First-principles data

With GGA-PBEsol, we obtain for a thin film exposing the (001) face of Cu₂Ti (film thickness ~9 Å, plane indexed on the ordered lattice, Si replacing the outermost Cu atoms) a work function of 3.5 eV.
With PBE+D3(BJ), we obtain for a CuTe(110) slab (Fm3̄m) (5.7 Å thick film) a work function of 4.5 eV.